DFT results

| formula | symmetry | system | theory | remark | result |
|---|---|---|---|---|---|
| a-InGaZnO4 at a low density of 5.24 g/cm³ | - | O atom (bonded to 2 In and 1 Ga; 3.87 Å from the defect) at an O vacancy (charge +2; the missing O was bonded to 1 In and 2 Ga; nearest metals Ga at 1.9 Å, Ga at 2.0 Å, In at 2.6 Å, In at 3.0 Å and Zn at 3.5 Å) | HSE06 on r2SCAN geometries | such values missed their lab check; a learned potential made the glass | electric quadrupole coupling constant C_Q of the O-17 nucleus 4.29 MHz |
| sinoite (Si2N2O) | - | vacancy–vacancy complex (V_O–V_Si), charge -1, spin 1/2, about C1 symmetry, nucleus: Si with 1 O at 1.63 Å and 3 N at 1.69 to 1.76 Å, 1.69 Å from the atom with the most spin | DD-PBE0 on HSE06 geometries | the isotropic part lacks core polarization | ²⁹Si isotropic hyperfine coupling constant 34.0 MHz; ²⁹Si anisotropic HFCC A_aniso (A∥ = A_iso + 2A_aniso) -2.35 MHz |
| lithium tantalum oxide LiTaO3 | R3c | LiNbO3-type, uniaxial compression along [2-1-10], other stress components relaxed | DFT (r2SCAN) | - | change in volume when compressed to 0.8% strain -0.5 %; change in volume when compressed to 2% strain -1.1 %; change in volume when compressed to 4% strain -2.2 %; change in volume when compressed to 6% strain -3.2 %; change in volume when compressed to 8% strain -4.2 %; change in volume when compressed to 10% strain -5.1 % |
| isolated neutral Br–Nb atom pair | - | lowest unrestricted SCF solution located | scalar-relativistic Hartree-Fock | unlike r2SCAN's | excess of α over β electrons at an interatomic distance of 0.3 Å 2; excess of α over β electrons at an interatomic distance of 0.6 Å 2; excess of α over β electrons at an interatomic distance of 0.7 Å 2; excess of α over β electrons at an interatomic distance of 0.8 Å 2; excess of α over β electrons at an interatomic distance of 0.9 Å 2; excess of α over β electrons at an interatomic distance of 1 Å 2 |
| the reaction HCHO* → HCO* + H* on Si-terminated tetragonal WSi2(112) | - | - | rev-vdW-DF2 | not checked against measurements | energy of reaction with all species adsorbed separately 0.17 eV |
| one Al atom on defect-free freestanding single-layer GaSe | - | - | r2SCAN+rVV10 | this method missed its lab check; may not be converged | binding energy at the global-minimum site with respect to the free atom, positive if bound 0.79 eV; most favorable site energy measured from bulk aluminum 2.94 eV |
| Cu | Fm-3m | adsorbed atomic H on the (111) surface, unreconstructed, with the B step (close-packed, with a triangular microfacet), on the vicinal (332) surface with terraces 11.7 Å wide, one H per 7.6 Å of step, with H in the terrace's middle, bonded to 2 Cu of the terrace | DFT (PBEsol) | converged only to about 0.04 eV | ΔΦ relative to the clean surface 0.04 eV |
| gas-phase dissociation Ga(CH2tBu)Cl2⁻ → GaCl2⁻ + CH2tBu | - | - | ωB97M-V//ωB97X-D3(BJ) | not checked against measurements | dissociation energy D_0 1.20 eV |
| amorphous HfO2 with 6.7 OH per nm² | - | Cl atom (in Cl4MoO; bonded to Mo; one of 3 alike) of reacted MoOCl4 (split into Cl3MoO (on O) and Cl (on Hf)), coverage 0.84 per nm² | HSE06 ΔSCF on r2SCAN+rVV10 geometries | not checked against measurements; one small patch, and a learned potential made the glass; other products may be lower; less sure, as electrons probably drifted into a level that the hole pulls down | Cl 2p3/2 core-level shift (CLS) from the line of Cl bound to Mo in gas-phase MoOCl4 -2.75 eV |
| the reaction CH3C(O)2CHC(CH)O* → CH3C(O)2CHC(C)O* + H* on Mo(110) | - | - | rev-vdW-DF2 | not checked against measurements | energy of reaction with all species adsorbed separately -0.32 eV |
| Ti2CN | I41/amd | silicon at the titanium position (Si_Ti), ordered alloy | RPBE on r2SCAN geometries | not checked against measurements | dissolution energy of Si with elemental bulk Si and Ti as reference states 3.76 eV |
| the gas-phase reaction Ti(tBu)(OMe)3 → TiH(OMe)3 + Me2C=CH2 | - | - | transition-state theory on r2SCAN-D4//PBE0-D3(BJ) | not checked against measurements | log10 of the high-pressure-limit rate constant in s⁻¹ at 200 °C -3.1; log10 of the high-pressure-limit rate constant in s⁻¹ at 300 °C -0.2; log10 of the high-pressure-limit rate constant in s⁻¹ at 400 °C 1.8 |
| the reaction Ti(CH3)2Cp2(g) + 2 SiH3CH3(g) → TiSi2(s) + 14/5 CpH(g) + 28/5 H2(g) | - | - | ωB97M(2) with measured sublimation enthalpies and rev-vdW-DF2's formation energy of the solid | the same calculation in ωB97M-V missed its lab check | ΔrH(298 K) 2.58 eV |
| the reaction Al(CH3)ClF* → Al(CH3)Cl* + F* on Al-terminated γ-TiAl(110) | - | - | optB88-vdW//rev-vdW-DF2 | this method puts whole depositions too far uphill | energy of reaction with all species adsorbed separately 0.42 eV |
| bare Ru(0001) | - | Cl atom (bonded to Al, and to Ru of the surface) of intact adsorbed AlMe2Cl, coverage 0.99 per nm² | r2SCAN ΔSCF on r2SCAN+rVV10 geometries | its lab check passed, but had no case like this; at best metastable, as a reacted form is lower | chlorine 2p3/2 electron binding energy below the Fermi level after calibration against a single experimental peak 198.98 eV |
| wurtzite GaN with 4.17% Mg on the cation sublattice and 4.17% O on the anion sublattice | - | zero pressure, one Ga46Mg2N46O2 SQS | r2SCAN+rVV10 | not checked against measurements | longitudinal sound velocity v33^D 8.08 km/s |
| clean RuO2(110) | - | surface Ru atom (bonded to 6 O; 1.1 Å below the surface's top heavy atom; one of 6 alike) | PBEsol ΔSCF on r2SCAN+rVV10 geometries | its calibration, in a metal, may not carry over | ruthenium 3d5/2 electron binding energy below the Fermi level after calibration against a single experimental peak 281.00 eV |
| amorphous In2O3 (a-In2O3) | - | O atom (neighbours In at 2.05 Å (which has 5 O), In at 2.09 Å (5 O), In at 2.17 Å (5 O); 2.78 Å from the defect) at an O vacancy (charge +2; the missing O was bonded to 4 In; nearest metals In at 2.1 Å, In at 2.2 Å, In at 2.9 Å, In at 3.0 Å and In at 3.9 Å), broadening = 1 eV, energy calibrated to expt. ZnO peak | r2SCAN with half a core hole | such values missed their lab check; a learned potential made the glass | leading-edge position of the O K-edge XAS at σ_abs = 0.25 Mb 531.09 eV; absorption-weighted mean photon energy ⟨E⟩ at the O K edge from 528 to 548 eV 538.24 eV; energy position of peak 1 of 2 in the O K-edge X-ray absorption near-edge structure 533.2 eV; absorption peak position E_peak at the O K edge (peak 2 of 2) 537.4 eV |
| zinc-blende BAs | - | sulfur at the arsenic position (S_As), in the q = +1 charge state | DFT (r2SCAN) | - | S self-force constant (same in all directions) 14.8 eV/Å² |
| NH2 adlayer on the Ni/Si-terminated NiSi(010) surface (b < a < c) | - | cell cross-section 1.16 nm^2 | rev-vdW-DF2 | not checked against measurements; the surface itself rearranges; lies above a mixture of thinner and denser layers in rev-vdW-DF2; may be far too high, as forms that rebuild the surface were set aside | average formation energy per adsorbate with respect to NH3 and H2 gases, 13.0 adsorbates/nm² -0.24 eV |
| the aqueous cleavage of the Si-C bond of SiF3-CH(SiH3)2 (a cluster model of SiC or SiCO) by OH⁻ | - | 3 further explicit waters, etchant at 1 mol/L, associative path | r2SCAN-D4/SMD//B3LYP-D4 | this method missed its lab check; the change with temperature is unreliable | log10 of the per-bond transition state theory rate in s⁻¹ at 80 °C in 1 M etchant -3.9 |
| clean TiN(100) | - | reaction Mo(PhEt)2 → Mo(PhEt)* + PhEt* (Mo(PhEt)2 = bis(ethylbenzene)molybdenum) at a full inhibitor layer of acetic acid (bound by AcOH → C2H3O2* + ½ H2; 5.6 per nm²), less one molecule per cell,, in-plane cell area 1.78 nm², pressure of the gas 10 Pa | transition-state theory on r2SCAN+rVV10 | not checked against measurements; a spectator ligand has slipped on or left its metal; from a constrained structure, not a true saddle; with estimated vibrations | kB T² d ln k/dT for the reaction from the adsorbed state at 250 °C 2.74 eV; log10 of the frequency factor for reaction of the adsorbed molecule in s⁻¹ at 250 °C 12.8; log k (base 10, k in s⁻¹) for the surface reaction from the adsorbed state at 250 °C -13.5; base-10 logarithm of the reverse rate coefficient in s⁻¹ at 250 °C -14.3; lg of the reactive collision probability at the surface at 250 °C -22.7 |
| aqueous conversion of [Pb(C3H4N2)(H2O)4]²⁺ (roughly square pyramidal, singlet, ligand bound by 1 ring N, protonated at ring N) to [Pb(C3H4N2)(H2O)2]²⁺ (trigonal pyramidal, singlet, ligand bound by 1 ring N, protonated at ring N) | - | balanced by liquid water; ligand, in any protonation state: pyrazole | PBE0-D3(BJ)/SMD//B3LYP-D4 with no outer waters | not checked against measurements | standard Gibbs energy change at 25 °C -3.7 kJ/mol |
| the reaction CH2NH2* → CH2NH* + H* on Si-terminated hexagonal MoSi2(10-11) | - | - | harmonic transition-state theory on RPBE//rev-vdW-DF2 | - | base-10 logarithm of the per-site reverse rate constant in s⁻¹ at 300 °C and unit coverages 2.3 |
| first intermediate in the aqueous cleavage of the In-N bond of [In(OH)3-NH2]⁻ (a cluster model of InN in an alkali) by HF2⁻ | - | 3 further explicit waters, etchant at 1 mol/L, a path on which the metal first binds the new group; at this point: with the bond whole and a new group other than water on the metal | B3LYP-D4/C-PCM | continuum solvation is poor at so high a charge | In–N_LG distance (LG: leaving group) 2.235 angstrom; new In–F bond length 2.169 angstrom; angle between the newly formed bond and the leaving-group bond 85 ° |
| gas-phase reaction CoI2 + SiH4 → CoHI + SiH3I | - | - | r2SCAN-D4//PBE0-D3(BJ) | not checked against measurements; the saddle lies below the separated products; spin-orbit coupling is treated only roughly; oxidative addition wasn't searched | HTS − ΣH(separated reactants) at 298 K, one step 68.8 kJ/mol |
| gas-phase dissociation GaF3(SMe2) → GaF2(SMe2) + F | - | - | ωB97M-V//ωB97X-D3(BJ) | not checked against measurements | dissociation energy at 0 K 5.48 eV |
| S-site NH substitutional in a freestanding trigonal-prismatic (2H) MoS2 monolayer | - | - | hybrid DFT (HSE06) | - | lowest-energy charge state for a mid-gap Fermi level 0.00 e; q of the only stable charge state 0.00 e |
| aqueous-phase deprotonation step [Cu(C2HO4)(H2O)2] → [Cu(C2O4)(H2O)]⁻ + H2O + H⁺ | - | ligand, in any protonation state: oxalate | LC-ωPBE-D3(BJ)/SMD//B3LYP-D4 with no outer waters and a literature proton hydration energy | the same calculation in ωB97M-V/SMD missed its lab check; the method's mean absolute error on like measurements is 4.1 log units | dissociation constant (pKa, 25 °C) 2.7 |
| beta-Si3N4 | P63/m | oxygen at the nitrogen position (O_N), at the N site with 3 Si neighbors (average distance 1.73 Å), spin moment 1 μB in the 0 charge state and 0 μB in the -1 charge state | r2SCAN + one-dimensional multiphonon theory with HSE06 coupling | one charge is never the lowest (negative U); from an extrapolated curve; other routes probably dominate; such values missed their lab check badly, and real capture can be far faster | hole-capture cross section of the -1 charge state at 300 K, direct multiphonon process 2.4e-20 cm² |
| gaseous SbEt2 | - | name: diethylantimony | ωB97M-V//ωB97X-D3(BJ) | - | Sb 5p character of the orbital vacated on vertical ionization 94 %; r_rms of the orbital vacated on vertical ionisation 1.8 angstrom |
| amorphous In-Ga-Zn oxide (In:Ga:Zn = 3:1:2) | - | O atom (of a hydroxyl; neighbours Ga at 1.91 Å (which has 4 O), Zn at 1.92 Å (4 O); H at 0.988 Å; 0.99 Å from the defect) at interstitial H (charge +1; as a hydroxyl; nearest metals Zn at 2.2 Å, Ga at 2.5 Å, Ga at 2.8 Å, Zn at 2.8 Å and In at 3.0 Å) | DFT (r2SCAN) | such values missed their lab check; a learned potential made the glass | electric quadrupole coupling constant C_Q of the O-17 nucleus -5.32 MHz; EFG asymmetry parameter η 0.32 |